{"formula": "SrCuBi", "sg": "P-6m2", "xc": "PET-OMat-S (machine-learned potential)", "volume [Å³/atom]": 28.5}
{"formula": "AlSBr", "sg": "Pmn21", "xc": "HISS", "calculated band gap [eV]": 4.23}
{"formula": "ordered Mg0.75Zn0.25SiAs2", "sg": "P1", "xc": "PBEsol", "longitudinal speed of sound in a polycrystal [km/s]": 5.199, "transverse speed of sound in a polycrystal [km/s]": 2.773, "elastic Debye temperature [K]": 324.8}
{"formula": "AlBN2", "sg": "Pmn21", "case": "-1% biaxial strain in the (001) plane", "xc": "r2SCAN", "calculated band gap [eV]": 4.93}
{"formula": "MgCdZn4Se4STe", "sg": "P1", "xc": "SCAN", "remark": "doubtful: it includes the strain energy of another functional's geometry", "formation energy [eV/atom]": -0.83}
{"formula": "ordered AlP0.5As0.5", "sg": "R3m", "xc": "LDA", "volume [Å³/atom]": 21.4}
{"formula": "VTe2", "sg": "P-6m2", "xc": "TPSS", "calculated band gap [eV]": 0.00}
{"formula": "In2NAs", "sg": "P3m1", "xc": "PET-MAD-S 1.6 (machine-learned potential)", "volume [Å³/atom]": 21.4}